Computed values

* Ba3PbTe4 (Pm-3m, No. 221): r2SCAN+rVV10 magnetic moment per atom 0.0 μ_B/atom